| formula | system | functional | remark | C_Q (e²qQ/h) of ¹⁷O [MHz] | quadrupole asymmetry parameter η |
|---|---|---|---|---|---|
| a-InGaZnO$_4$ cooled at a rate of 3 × 10¹² K/s | O atom (bonded to 3 In; to 4 In without the defect; 3.45 Å from the defect) at interstitial H (charge -1; as a hydroxyl; nearest metals Ga at 2.3 Å, Zn at 2.5 Å, Zn at 2.6 Å, In at 3.0 Å and Zn at 3.1 Å) | r2SCAN meta-GGA | such values missed their lab check; a learned potential made the glass; it may ionize in a larger cell; metals trap two of the electrons, and in HSE06 such forms are almost never as stable as charge +1 | 5.48 | 0.22 |